DFT results

Formula & Case & Functional & Remark & Average length of the stretching bonds [Å] \\
\hline
alpha-cristobalite SiO₂ (101) surface carrying 4.9 × 10¹⁴ single silanols/cm² & band of the Al-O stretch of OH bonded to Al and Hf (mixed with the Hf-O stretch of OH bonded to Al and Hf; Hf-O stretch of OH bonded to Hf and Si; one mode per cell) at the reacting site after the step Hf-O-H* + AlMe3 → Hf-O-AlMe2* + CH4 (earlier: HfCl4 binds at O-H and loses Cl as HCl, then H2O replaces the grafted group's Cl with OH, releasing HCl (three times)), in-plane cell area of 1.6 nm² & rev-vdW-DF2 & the product may have lower forms & 1.933 \\